Relaxed structures from a DFT study of Te on Si's site at the perfect 60° dislocation in Si (Fd-3m)

They can include metastable forms and reference structures, such as a clean host or a free molecule. Learned potentials proposed many of the starting structures, and made any amorphous part.

The defect in the dipole's cell (Si575Te, charge +1, net moment 1 μB), relaxed in r2SCAN:
576
Lattice="18.2425 -18.9558 -1.0481 21.6862 18.9558 0.6063 0 0 15.3992" pbc="T T T"
Si 23.8 -0.393 -0.194
Si 25.935 0.461 -0.205
Si 17.614 -2.762 -0.066
Si 19.826 -16.203 0.01
Si 22.109 -15.409 0.022
Si 20.036 -6.723 0.047
Si 22.244 -5.927 0.043
Si 15.467 -3.599 0.004
Si 22.069 -3.563 -0.043
Te 29.034 -3.299 0.026
Si 24.266 -2.732 -0.033
Si 15.522 -15.401 0.068
Si 15.651 -13.06 0.136
Si 22.266 -13.043 0.07
Si 24.537 -12.289 0.11
Si 17.853 -12.239 0.088
Si 17.889 -9.884 0.106
Si 24.567 -9.901 0.104
Si 20.097 -9.085 0.079
Si 13.494 -6.836 0.144
Si 26.762 -6.709 0.115
Si 15.634 -5.951 0.085
Si 11.297 -3.182 0.141
Si 13.537 -9.153 0.174
Si 26.822 -9.122 0.163
Si 29.041 -6.008 0.187
Si 11.338 -9.883 0.343
Si 10.892 -0.934 0.329
Si 32.044 -2.509 0.431
Si 9.126 -6.144 0.481
Si 38.81 -0.424 0.515
Si 32.368 -0.207 0.462
Si 34.612 0.477 0.524
Si 6.912 -6.786 0.604
Si 9.143 -3.858 0.587
Si 34.999 2.79 0.736
Si 4.997 -2.748 0.755
Si 30.795 3.84 0.898
Si 33.024 6.767 0.881
Si 5.44 -0.412 0.969
Si 7.713 0.308 1.037
Si 1.157 0.411 0.975
Si 30.808 6.127 1.002
Si 29.07 0.895 1.145
Si 8.402 2.618 1.132
Si 28.596 9.865 1.141
Si 28.643 3.145 1.337
Si 10.841 3.287 1.34
Si 10.84 5.741 1.294
Si 26.439 6.812 1.335
Si 13.093 9.055 1.313
Si 26.398 9.131 1.308
Si 24.306 13.066 1.35
Si 17.675 5.912 1.432
Si 24.293 5.941 1.394
Si 13.094 6.629 1.358
Si 19.886 6.71 1.431
Si 19.838 9.072 1.402
Si 15.348 9.857 1.376
Si 22.048 9.878 1.377
Si 15.406 12.25 1.376
Si 22.1 12.237 1.397
Si 17.679 13.02 1.417
Si 24.466 15.417 1.419
Si 15.618 2.725 1.493
Si 22.302 2.752 1.539
Si 17.825 3.547 1.512
Si 24.451 3.589 1.473
Si 17.861 15.386 1.472
Si 20.141 16.188 1.48
Si 13.97 -0.458 1.672
Si 20.525 -0.411 1.721
Si 27.165 -0.251 1.744
Si 16.108 0.388 1.659
Si 22.701 0.409 1.729
Si 18.769 -15.398 1.95
Si 18.738 -3.57 1.876
Si 25.463 -3.52 1.935
Si 14.369 -2.808 1.924
Si 20.918 -2.759 1.864
Si 16.536 -16.231 1.975
Si 18.93 -13.038 2.004
Si 21.167 -12.241 1.997
Si 21.21 -9.874 2.005
Si 16.792 -9.097 2.037
Si 23.446 -9.09 2.022
Si 16.729 -6.745 2.011
Si 23.395 -6.71 1.982
Si 18.912 -5.929 1.965
Si 25.628 -5.901 2.029
Si 12.36 -3.91 2.045
Si 14.578 -12.259 2.07
Si 14.608 -9.924 2.097
Si 27.967 -9.93 2.112
Si 12.432 -6.192 2.122
Si 27.643 -2.568 2.12
Si 30.246 -6.641 2.167
Si 32.544 -5.885 2.25
Si 10.235 -9.165 2.306
Si 31.197 0.718 2.273
Si 10.227 -6.865 2.366
Si 32.784 -3.511 2.379
Si 35.087 -2.761 2.393
Si 8.125 -2.953 2.546
Si 35.539 -0.417 2.451
Si 37.801 0.386 2.466
Si 5.865 -5.965 2.552
Si 5.94 -3.639 2.649
Si 33.966 3.623 2.677
Si 10.845 -0.901 2.773
Si 31.758 2.947 2.767
Si 34.057 5.951 2.779
Si 2.199 -0.399 2.901
Si 4.486 0.403 2.938
Si 8.569 -0.671 2.958
Si 4.956 2.74 2.995
Si 29.716 6.827 2.977
Si 29.696 9.129 3.037
Si 7.301 3.461 3.06
Si 7.417 5.851 3.093
Si 27.552 6.042 3.24
Si 9.707 6.591 3.197
Si 11.964 9.88 3.224
Si 25.31 9.932 3.226
Si 12.147 2.624 3.32
Si 14.286 5.875 3.305
Si 16.52 6.69 3.345
Si 23.188 6.729 3.318
Si 16.485 9.07 3.312
Si 23.136 9.083 3.295
Si 18.724 9.859 3.328
Si 18.781 12.226 3.341
Si 25.346 12.258 3.26
Si 21.021 13.029 3.334
Si 25.553 2.807 3.415
Si 14.393 3.493 3.382
Si 21.169 3.56 3.445
Si 27.648 3.716 3.367
Si 21.005 5.918 3.362
Si 21.207 15.389 3.396
Si 23.447 16.219 3.375
Si 12.686 0.305 3.5
Si 18.987 2.75 3.459
Si 17.213 -0.423 3.627
Si 19.375 0.403 3.619
Si 23.912 -0.387 3.674
Si 26.077 0.498 3.688
Si 15.478 -3.603 3.849
Si 22.078 -3.558 3.811
Si 17.622 -2.766 3.792
Si 24.286 -2.738 3.841
Si 19.832 -16.195 3.864
Si 15.475 -15.428 3.905
Si 22.112 -15.395 3.873
Si 22.272 -13.03 3.92
Si 17.841 -12.252 3.937
Si 20.094 -9.088 3.929
Si 20.037 -6.723 3.895
Si 15.634 -5.957 3.94
Si 22.247 -5.925 3.896
Si 11.218 -3.001 3.853
Si 15.632 -13.075 3.975
Si 24.545 -12.27 3.958
Si 17.883 -9.892 3.955
Si 24.586 -9.878 3.955
Si 26.842 -9.082 4.015
Si 13.507 -6.873 4.049
Si 26.828 -6.658 3.971
Si 29.078 -5.768 4.036
Si 29.098 -3.32 3.981
Si 13.541 -9.183 4.055
Si 11.335 -9.903 4.199
Si 31.54 -2.629 4.2
Si 32.086 -0.294 4.212
Si 9.135 -6.099 4.319
Si 34.428 0.418 4.332
Si 6.922 -6.759 4.446
Si 9.135 -3.8 4.41
Si 38.831 -0.426 4.378
Si 5.022 -2.75 4.623
Si 34.933 2.743 4.567
Si 33.015 6.746 4.74
Si 1.153 0.42 4.824
Si 30.804 3.789 4.775
Si 5.542 -0.425 4.86
Si 30.801 6.086 4.865
Si 7.884 0.287 4.976
Si 8.435 2.623 4.994
Si 28.599 9.889 4.985
Si 26.426 6.853 5.13
Si 26.395 9.164 5.127
Si 10.856 3.295 5.199
Si 10.847 5.744 5.15
Si 24.294 5.946 5.238
Si 13.097 6.63 5.212
Si 13.094 9.054 5.173
Si 15.349 9.856 5.23
Si 22.049 9.878 5.228
Si 15.403 12.247 5.236
Si 24.312 13.061 5.212
Si 15.607 2.726 5.34
Si 28.719 2.983 5.323
Si 24.442 3.592 5.327
Si 17.672 5.909 5.284
Si 19.884 6.707 5.284
Si 19.838 9.071 5.255
Si 22.102 12.238 5.251
Si 17.68 13.017 5.271
Si 24.482 15.415 5.285
Si 20.165 16.187 5.345
Si 22.296 2.756 5.381
Si 17.821 3.542 5.362
Si 17.901 15.38 5.354
Si 13.837 -0.503 5.494
Si 16.002 0.377 5.493
Si 22.703 0.412 5.544
Si 20.54 -0.412 5.551
Si 18.743 -3.574 5.729
Si 20.922 -2.76 5.714
Si 27.247 -0.312 5.672
Si 16.513 -16.23 5.815
Si 18.756 -15.402 5.797
Si 21.165 -12.242 5.848
Si 23.405 -6.708 5.832
Si 18.919 -5.931 5.816
Si 12.285 -3.741 5.807
Si 25.529 -3.51 5.782
Si 14.368 -2.811 5.759
Si 27.778 -2.634 5.845
Si 18.925 -13.042 5.853
Si 14.593 -12.276 5.925
Si 21.211 -9.875 5.855
Si 16.796 -9.097 5.887
Si 23.449 -9.088 5.871
Si 16.737 -6.743 5.861
Si 12.382 -6.065 5.937
Si 25.639 -5.892 5.872
Si 14.625 -9.951 5.956
Si 27.973 -9.919 5.959
Si 30.232 -6.613 5.988
Si 10.237 -9.145 6.147
Si 32.521 -5.867 6.094
Si 32.653 -3.477 6.141
Si 10.218 -6.843 6.206
Si 35.006 -2.751 6.2
Si 31.378 0.656 6.226
Si 35.477 -0.415 6.255
Si 37.765 0.388 6.291
Si 5.884 -5.961 6.408
Si 8.19 -2.952 6.419
Si 29.097 0.882 6.401
Si 5.988 -3.631 6.513
Si 34.003 3.625 6.539
Si 31.816 2.939 6.637
Si 34.073 5.951 6.633
Si 2.183 -0.395 6.734
Si 4.449 0.416 6.749
Si 4.958 2.747 6.838
Si 29.707 6.849 6.817
Si 8.773 -0.729 6.915
Si 7.303 3.478 6.901
Si 7.419 5.865 6.937
Si 29.699 9.149 6.878
Si 9.707 6.603 7.045
Si 27.574 3.891 7.132
Si 27.502 6.173 7.058
Si 23.142 9.086 7.145
Si 11.961 9.906 7.07
Si 25.328 9.906 7.087
Si 25.365 12.243 7.117
Si 12.15 2.592 7.179
Si 25.558 2.799 7.249
Si 14.39 3.482 7.236
Si 14.282 5.868 7.159
Si 21.012 5.917 7.212
Si 16.516 6.686 7.197
Si 23.196 6.735 7.166
Si 16.483 9.065 7.164
Si 18.721 9.855 7.18
Si 18.777 12.222 7.194
Si 21.017 13.024 7.186
Si 23.44 16.223 7.224
Si 18.989 2.75 7.307
Si 21.173 3.557 7.295
Si 21.211 15.383 7.257
Si 17.21 -0.419 7.439
Si 12.749 0.278 7.424
Si 19.384 0.403 7.445
Si 23.814 -0.399 7.508
Si 25.953 0.448 7.496
Si 17.606 -2.761 7.629
Si 19.828 -16.201 7.71
Si 22.112 -15.403 7.722
Si 20.038 -6.725 7.746
Si 22.248 -5.927 7.742
Si 15.461 -3.599 7.701
Si 22.089 -3.562 7.653
Si 24.297 -2.738 7.667
Si 15.486 -15.431 7.768
Si 15.636 -13.081 7.835
Si 22.273 -13.035 7.77
Si 17.841 -12.251 7.788
Si 24.547 -12.272 7.809
Si 17.884 -9.892 7.805
Si 24.589 -9.878 7.805
Si 20.095 -9.088 7.779
Si 13.493 -6.835 7.843
Si 26.837 -6.65 7.815
Si 15.632 -5.951 7.784
Si 29.095 -3.302 7.825
Si 11.297 -3.181 7.84
Si 13.536 -9.153 7.874
Si 26.845 -9.076 7.863
Si 29.089 -5.756 7.882
Si 11.337 -9.882 8.042
Si 10.893 -0.934 8.03
Si 31.543 -2.628 8.062
Si 32.237 -0.32 8.148
Si 9.126 -6.143 8.182
Si 38.807 -0.424 8.215
Si 34.513 0.401 8.22
Si 6.913 -6.786 8.305
Si 9.143 -3.858 8.287
Si 34.953 2.736 8.431
Si 5.005 -2.748 8.457
Si 30.795 3.842 8.597
Si 33.023 6.769 8.58
Si 5.445 -0.412 8.669
Si 7.716 0.309 8.737
Si 1.156 0.412 8.675
Si 30.809 6.127 8.701
Si 29.047 0.914 8.847
Si 8.404 2.619 8.832
Si 28.596 9.865 8.842
Si 28.639 3.161 9.036
Si 10.842 3.289 9.04
Si 10.841 5.742 8.994
Si 26.438 6.814 9.037
Si 13.088 9.061 9.014
Si 26.398 9.132 9.009
Si 17.675 5.913 9.133
Si 24.292 5.944 9.09
Si 13.093 6.634 9.058
Si 19.887 6.709 9.13
Si 19.839 9.071 9.103
Si 15.343 9.863 9.076
Si 22.05 9.876 9.077
Si 22.101 12.234 9.099
Si 15.393 12.259 9.077
Si 17.668 13.022 9.117
Si 24.308 13.064 9.051
Si 24.477 15.414 9.122
Si 15.618 2.724 9.192
Si 22.301 2.752 9.235
Si 17.825 3.547 9.212
Si 24.448 3.594 9.161
Si 17.84 15.39 9.174
Si 20.129 16.189 9.182
Si 13.97 -0.458 9.371
Si 20.523 -0.411 9.416
Si 27.176 -0.283 9.442
Si 16.108 0.388 9.358
Si 22.698 0.41 9.419
Si 20.904 -2.76 9.543
Si 18.762 -15.399 9.646
Si 18.728 -3.572 9.566
Si 25.52 -3.501 9.622
Si 14.368 -2.808 9.623
Si 16.526 -16.236 9.671
Si 18.928 -13.04 9.701
Si 21.166 -12.24 9.695
Si 21.212 -9.873 9.703
Si 16.789 -9.1 9.734
Si 23.45 -9.084 9.717
Si 16.727 -6.748 9.708
Si 23.406 -6.705 9.677
Si 18.909 -5.931 9.66
Si 25.639 -5.885 9.71
Si 12.359 -3.911 9.745
Si 27.759 -2.602 9.669
Si 14.574 -12.263 9.768
Si 14.606 -9.927 9.795
Si 27.971 -9.925 9.806
Si 30.228 -6.619 9.831
Si 12.431 -6.192 9.821
Si 10.234 -9.164 10.005
Si 32.517 -5.877 9.951
Si 32.638 -3.491 10
Si 31.171 0.713 9.967
Si 10.227 -6.864 10.066
Si 34.995 -2.757 10.059
Si 35.512 -0.428 10.14
Si 8.129 -2.953 10.248
Si 37.782 0.383 10.157
Si 5.867 -5.966 10.253
Si 5.945 -3.64 10.351
Si 33.958 3.615 10.372
Si 10.847 -0.901 10.475
Si 31.754 2.937 10.463
Si 34.054 5.944 10.476
Si 2.203 -0.399 10.598
Si 4.488 0.404 10.636
Si 8.571 -0.671 10.658
Si 4.958 2.741 10.693
Si 29.715 6.826 10.677
Si 29.696 9.129 10.737
Si 7.303 3.463 10.758
Si 7.419 5.854 10.79
Si 27.551 6.043 10.944
Si 9.707 6.596 10.894
Si 11.959 9.901 10.918
Si 25.31 9.931 10.928
Si 12.148 2.623 11.02
Si 14.286 5.875 11.002
Si 16.519 6.693 11.044
Si 23.188 6.729 11.017
Si 16.483 9.073 11.01
Si 23.137 9.082 10.995
Si 18.722 9.859 11.027
Si 18.776 12.227 11.038
Si 25.348 12.257 10.961
Si 21.019 13.028 11.033
Si 25.544 2.819 11.103
Si 14.393 3.493 11.081
Si 21.168 3.56 11.141
Si 27.647 3.715 11.071
Si 21.004 5.918 11.061
Si 21.21 15.388 11.088
Si 23.45 16.218 11.07
Si 12.688 0.305 11.2
Si 18.986 2.749 11.157
Si 17.212 -0.424 11.325
Si 19.373 0.402 11.315
Si 26.059 0.515 11.349
Si 23.9 -0.383 11.367
Si 15.478 -3.604 11.548
Si 22.049 -3.561 11.484
Si 17.622 -2.767 11.487
Si 24.245 -2.74 11.48
Si 19.831 -16.196 11.558
Si 15.472 -15.43 11.603
Si 22.11 -15.396 11.569
Si 22.271 -13.031 11.617
Si 17.839 -12.254 11.634
Si 20.091 -9.09 11.625
Si 20.033 -6.726 11.59
Si 15.633 -5.958 11.639
Si 22.241 -5.927 11.583
Si 29.066 -3.316 11.638
Si 11.221 -3.001 11.555
Si 15.629 -13.077 11.673
Si 24.543 -12.271 11.655
Si 17.881 -9.894 11.652
Si 24.584 -9.88 11.65
Si 26.84 -9.084 11.708
Si 13.507 -6.875 11.748
Si 26.823 -6.661 11.655
Si 29.07 -5.767 11.72
Si 13.539 -9.185 11.753
Si 11.333 -9.907 11.897
Si 31.508 -2.624 11.914
Si 32.076 -0.293 11.907
Si 9.136 -6.099 12.019
Si 34.422 0.414 12.029
Si 6.923 -6.759 12.146
Si 9.137 -3.8 12.112
Si 38.826 -0.428 12.063
Si 5.022 -2.75 12.322
Si 34.929 2.74 12.264
Si 33.012 6.741 12.437
Si 1.15 0.419 12.516
Si 30.802 3.779 12.473
Si 5.542 -0.425 12.559
Si 30.798 6.079 12.564
Si 7.884 0.287 12.675
Si 8.435 2.623 12.692
Si 28.6 9.888 12.685
Si 10.847 5.744 12.846
Si 26.426 6.852 12.832
Si 26.395 9.163 12.829
Si 10.856 3.295 12.898
Si 24.293 5.948 12.938
Si 13.097 6.63 12.908
Si 13.092 9.054 12.857
Si 15.345 9.861 12.928
Si 22.049 9.877 12.928
Si 22.102 12.237 12.948
Si 15.394 12.256 12.928
Si 24.312 13.061 12.911
Si 15.608 2.725 13.039
Si 28.719 2.963 13.025
Si 24.438 3.595 13.022
Si 17.672 5.908 12.983
Si 19.885 6.706 12.983
Si 19.837 9.071 12.953
Si 17.673 13.019 12.967
Si 17.872 15.384 13.006
Si 24.482 15.415 12.982
Si 20.147 16.187 13.02
Si 22.292 2.759 13.08
Si 17.822 3.541 13.062
Si 13.838 -0.504 13.195
Si 20.535 -0.412 13.249
Si 16.003 0.376 13.194
Si 22.695 0.416 13.238
Si 27.534 -2.597 13.303
Si 27.205 -0.26 13.342
Si 18.741 -3.574 13.427
Si 25.389 -3.541 13.435
Si 20.919 -2.76 13.405
Si 16.52 -16.228 13.511
Si 18.76 -15.402 13.493
Si 21.163 -12.247 13.545
Si 23.384 -6.721 13.526
Si 18.919 -5.931 13.513
Si 25.615 -5.915 13.549
Si 12.289 -3.742 13.508
Si 14.373 -2.812 13.461
Si 18.924 -13.042 13.55
Si 14.594 -12.275 13.623
Si 21.203 -9.88 13.552
Si 16.796 -9.097 13.586
Si 23.44 -9.099 13.566
Si 16.737 -6.743 13.56
Si 12.384 -6.066 13.637
Si 14.625 -9.95 13.654
Si 27.967 -9.926 13.653
Si 30.241 -6.634 13.651
Si 10.238 -9.147 13.846
Si 32.529 -5.866 13.804
Si 32.716 -3.477 13.806
Si 10.219 -6.845 13.906
Si 35.046 -2.747 13.887
Si 35.495 -0.405 13.947
Si 31.393 0.65 13.929
Si 37.778 0.389 13.984
Si 5.883 -5.96 14.108
Si 8.188 -2.952 14.12
Si 29.106 0.85 14.104
Si 5.986 -3.63 14.213
Si 34.007 3.626 14.239
Si 31.817 2.939 14.338
Si 34.072 5.952 14.331
Si 2.178 -0.395 14.429
Si 4.446 0.415 14.446
Si 4.955 2.746 14.535
Si 29.707 6.846 14.516
Si 8.771 -0.728 14.615
Si 7.301 3.475 14.598
Si 7.415 5.861 14.635
Si 29.699 9.146 14.577
Si 9.706 6.597 14.742
Si 27.578 3.879 14.833
Si 27.504 6.164 14.758
Si 23.142 9.085 14.846
Si 11.962 9.885 14.765
Si 25.327 9.908 14.787
Si 25.364 12.245 14.816
Si 12.15 2.592 14.878
Si 25.551 2.81 14.95
Si 14.39 3.482 14.935
Si 14.282 5.867 14.855
Si 21.012 5.917 14.913
Si 16.516 6.685 14.894
Si 23.196 6.733 14.868
Si 16.483 9.065 14.859
Si 18.72 9.856 14.877
Si 18.777 12.223 14.887
Si 21.016 13.026 14.882
Si 21.197 15.385 14.939
Si 23.431 16.223 14.915
Si 18.989 2.749 15.008
Si 21.173 3.557 14.997
Si 17.211 -0.419 15.141
Si 12.75 0.278 15.123
Si 19.386 0.401 15.148
